Calculated properties

monoclinic ZrMo<sub>3</sub>Te<sub>8</sub> (Pm, #6), Br<sub>Te</sub> (site 3 of 8), site fraction 1/16 by LDA (remark: doubtful: it includes the strain energy of another functional's geometry) => energy of substitution -0.23 eV
rhombohedral In<sub>3</sub>AlO<sub>6</sub> (R3, #146) by r²SCAN => m<sub>e</sub>* 0.24 m0
trigonal PtS<sub>2</sub> (P-3m1, #164), freestanding sheet, number of layers: 1 by r²SCAN+rVV10 => m<sub>e</sub>* 0.39 m0
HfTiO4 (I-4m2), (100) surface, 5.8 Å film by GGA-PBEsol => electron affinity 4.12 eV
monoclinic TiSn<sub>2</sub>S<sub>6</sub> (C2/m, #12), freestanding sheet, number of layers: 1 by PBE+D3(BJ) => heat of formation -0.68 eV/atom
(001) B20 NiSi surface, 8.9 Å slab by GGA-PBE => electronic density of states near the Fermi level (within about 0.2 eV) 0.330 states/eV per atom
(110) zinc-blende SiGe surface (F-43m, #216), slab thickness 9.8 Å, H-passivated by HSEsol => calculated E<sub>g</sub> 1.65 eV; vs lab value: Si0.5Ge0.5 (alloy, amorphous): optical gap 1.45 eV (film, hydrogenated a-Si,Ge:H, about 50 at.% Ge, glow discharge, Tauc plot)
trigonal Pt<sub>2</sub>Al<sub>3</sub> (P-3m1, #164) by GGA-PBEsol => electronic density of states near the Fermi level (within about 0.2 eV) 0.177 states/eV per atom
tetragonal Cu<sub>2</sub>ZnHfS<sub>4</sub> (I-4, #82), Co<sub>Cu</sub> (site 1 of 2), site fraction 1/8 by GGA-PBE => energy of substitution 1.07 eV
(100) monoclinic NbWSi<sub>4</sub> surface (C2/m, #12), 12.0 Å slab by GGA-PBEsol => electronic density of states near the Fermi level (within about 0.2 eV) 0.534 states/eV per atom
monoclinic SiC (C2, #5), Si<sub>C</sub><sup>0</sup> (site 3 of 3), calculated in a cell of 30 atoms by r²SCAN => electronic density of states near the Fermi level (within about 0.4 eV) 0.151 states/eV per atom
L10 PdPt (P4/mmm, #123) by PET-MAD-S 1.6 (machine-learned potential) => heat of formation -0.05 eV/atom
YNi2Si2 (I4/mmm), (100) surface, 7.8 Å film by GGA-PBEsol => electronic density of states near the Fermi level (within about 0.2 eV) 0.648 states/eV per atom
orthorhombic SnGe (Fmmm, #69) by LDA => heat of formation 0.09 eV/atom
Bi4SeTe5 (Pm), sheet, 2 layers by PBE+D3 (remark: doubtful) => IP 5.25 eV
(010) monoclinic Sb<sub>4</sub>Se<sub>3</sub>Te<sub>3</sub> surface (C2/m, #12), 8.3 Å slab by PBEsol+D3 => electron affinity 3.85 eV